Task: estimate the r2SCAN result for BaCu2CoSe4 (space group Ama2, #40).
Answer: Ba 5p orbital occupancy per atom 6.0, EF-referenced center of mass of the occupied Ba 5p partial DOS -12.88 eV, Cu 3d orbital occupancy per atom 9.6, EF-referenced center of mass of the occupied Cu 3d partial DOS -2.57 eV, Co 3d orbital occupancy per atom 7.5 and EF-referenced center of mass of the occupied Co 3d partial DOS -2.50 eV

Task: estimate the r2SCAN result for Ru4Al13 (space group C2/m, #12).
Answer: ε2^inter(3 eV) 14 and ε2^inter(5 eV) 17

Task: estimate the r2SCAN result for Yb2AlSi2 (space group P4/mbm).
Answer: unscreened Drude ħω_p 2.66 eV, lowest bulk plasmon energy 15.29 eV, solar-weighted absorptance of an optically thick sample 48 %, luminous transmittance T_lum for a 10 nm thin film 29 %, energy width ΔE of the hyperbolic window 0.00 eV and average interband dielectric loss factor ε″ over the 800–2500 nm band 31

Task: estimate the r2SCAN result for V5Ru6Rh (space group Immm, #71) (remark: metallic, and in good metals electrons carry most of the heat).
Answer: B/G 2.65, longitudinal acoustic velocity 6.44 km/s, vt 3.23 km/s, mean sound speed 3.62 km/s, Debye temperature θD 453 K and minimum phonon thermal conductivity 1.3 W/(m·K)

Q: What does r2SCAN with spin–orbit coupling give for AgCuHgSiSe4 (space group I-4, #82)?
A: The split-off energy Δso is 0.12 eV, the spin splitting ΔEVB is 1 meV, the spin-splitting parameter α of the valence band is 0.28 eV Å, the magnitude of the conduction-band spin splitting is 1 meV and the conduction-band spin-splitting coefficient α is 0.35 eV Å.

Q: What does r2SCAN give for LaCe2Cu4Si4 (space group Immm, #71)?
A: The intraband plasma frequency is 2.11 eV, the rms electron group velocity at EF is 2.27 ×10⁵ m/s, the product of resistivity and mean free path is 29.8 ×10⁻¹⁶ Ω m², the minimum plasma frequency is 1.74 eV, the maximum plasma frequency is 2.38 eV and the ρλ along the most favorable axis is 26.0 ×10⁻¹⁶ Ω m².

Task: estimate the r2SCAN+rVV10 result for SrPt4Bi12 (space group Im-3).
Answer: N(EF) including spin-orbit coupling 0.52 per eV per atom

Task: estimate the r2SCAN result for HfRuSn (space group P-62m, #189).
Answer: bulk modulus B0 172 GPa

Q: What does r2SCAN give for CrMnNiGa (space group F-43m)?
A: The m(Cr) is -2.66 μ_B, the m(Mn) is 3.64 μ_B, the m(Ni) is 0.61 μ_B and the m(Ga) is 0.03 μ_B.

Q: What does r2SCAN give for Ti2Co3Ge (space group P63/mmc, #194)?
A: The magnetization is 0.085 T and the spin polarization of the density of states at the Fermi level is -26 %.

Task: estimate the r2SCAN result for V13Mo3 (space group Amm2, #38).
Answer: formation energy -0.1 eV per atom

Q: What does r2SCAN+rVV10 shifted to the HSE06 gap give for KScGe2Br8 (space group P-1, #2)?
A: The energy at which direct absorption first reaches 1 per micrometre is 3.73 eV, the theoretical absorption edge offset above Eg is 0.13 eV, the energy at which direct absorption first reaches 10 per micrometre is 3.81 eV, the direct optical absorption coefficient α at λ = 589 nm is 0.00 per μm and the limiting efficiency of a 0.5-micrometre-thick solar cell based on the direct absorption spectrum is 0.4 %.

Task: estimate the r2SCAN result for LiSnS2 (space group R-3m).
Answer: average atomic basin volume of lithium from Bader analysis 3.8 Å³, average atomic basin volume of tin from Bader analysis 17.4 Å³ and average atomic basin volume of sulfur from Bader analysis 28.3 Å³

Task: estimate the r2SCAN result for Pd2Au5In4 (space group P2/m, #10).
Answer: resistivity–mean free path product along the worst axis 20.1 ×10⁻¹⁶ Ω m²

Task: estimate the r2SCAN result for K2NbH6 (space group P-62m, #189).
Answer: volume 12 Å3/atom

Q: What does r2SCAN give for ZnSiAsP (space group Cc)?
A: The elastic stiffness C11 is 164 GPa, the elastic stiffness C12 is 28.9 GPa, the elastic stiffness C13 is 61.9 GPa, the elastic stiffness C22 is 163 GPa, the elastic stiffness C23 is 61.9 GPa and the elastic stiffness C33 is 133 GPa.

Q: What does r2SCAN give for SrAu3 (space group Pnma, #62)?
A: The N(EF) including spin-orbit coupling is 0.27 per eV per atom.

Q: What does r2SCAN+rVV10 give for Ca2MgCl6 (space group C2/m, #12)?
A: The in-plane effective electron mass m*e,∥ is 0.93 m0, the electron effective mass for density of states calculations is 1.9 m0, the Nc at room temperature is 6.7e+19 cm⁻³, the spacing of the two lowest CBs is 0.17 eV, the hole effective mass is 1.7 m0 and the in-plane effective mass of holes is 4.1 m0.

Q: What does r2SCAN with spin–orbit coupling give for Ca3P3N7 (space group P2/c, #13)?
A: The spin splitting ΔEVB is 0.00 meV, the spin-splitting parameter α of the valence band is 0.00 eV Å, the magnitude of the conduction-band spin splitting is 0.00 meV and the conduction-band spin-splitting coefficient α is 0.00 eV Å.

Q: What does r2SCAN give for SmZnPO (space group R-3m)?
A: The E(VB) − E(VB−1) is 0.00 eV.

Task: estimate the r2SCAN result for Y2HfAs3 (space group P-3m1).
Answer: ε2^inter(3 eV) 11 and ε2^inter(5 eV) 9.7

Task: estimate the r2SCAN result for Nd(SO4)(OH) (space group P21/c, #14).
Answer: Nd 5d orbital occupancy per atom 1.1, VBM-referenced center of mass of the occupied Nd 5d partial DOS -3.25 eV, H 1s orbital occupancy per atom 0.3, VBM-referenced center of mass of the occupied H 1s partial DOS -4.64 eV, S 3p orbital occupancy per atom 1.2 and VBM-referenced center of mass of the occupied S 3p partial DOS -6.08 eV

Q: What does r2SCAN give for Sc5Rh6Al (space group Immm)?
A: The elastic shear modulus is 70.2 GPa, the modulus of elasticity is 184 GPa, the ν is 0.31, the density ρ is 7.54 g/cm3, the bulk modulus under hydrostatic loading is 159 GPa and the elastic anisotropy index Aᵁ is 0.07.

Task: estimate the r2SCAN result for Li4Pa3NpSe8 (space group R-3m, #166).
Answer: magnetic moment 0.0 μB per atom

Q: What does r2SCAN+U give for AlV3O6 (space group C2, #5)?
A: The first-order pressure coefficient of the electronic gap is -12.5 meV/GPa, the theoretical band-gap deformation potential dE_g/d ln V is 1.95 eV, the logarithmic volume derivative of the magnetic moment is 0.25 and the bulk modulus under hydrostatic loading is 156 GPa.

Q: What does r2SCAN+U+rVV10 give for CsMo3Br3Cl4 (space group P-31c)?
A: The first-order pressure coefficient of the electronic gap is -13.0 meV/GPa, the theoretical band-gap deformation potential dE_g/d ln V is 0.19 eV, the theoretical direct band gap deformation potential ∂Eg,dir/∂ln V is 0.17 eV and the bulk modulus under hydrostatic loading is 14.7 GPa.

Q: What does r2SCAN+U give for AgCuVO4 (space group I-4, #82)?
A: The O quadrupolar coupling constant CQ (absolute value) is 2.78 MHz and the highest zero-field quadrupole resonance frequency of the O nuclei is 0.736 MHz.

Task: estimate the r2SCAN result for Sc6Se5 (space group C2/m).
Answer: ε2^inter(3 eV) 3.3 and ε2^inter(5 eV) 6.8

Task: estimate the r2SCAN result for Rb2TcClF5 (space group I4mm, #107).
Answer: electron effective mass for density of states calculations 40 m0, Nc at room temperature 6.2e+21 cm⁻³, ΔE to next CB (same spin) 0.00 eV, hole effective mass 42 m0, hole density-of-states effective mass 18 m0 and Nv at room temperature 1.9e+21 cm⁻³

Task: estimate the r2SCAN result for ScMn2B2 (space group I4/mmm, #139).
Answer: reflectance trough wavelength 400 nm and dip reflectivity R_dip 50 %

Q: What does r2SCAN+rVV10 give for SbI5Cl6 (space group P-1, #2)?
A: The formation energy is -0.5 eV per atom.

Task: estimate the r2SCAN result for BaAuZn2 (space group Cmcm, #63).
Answer: g(EF) 0.51 per eV per atom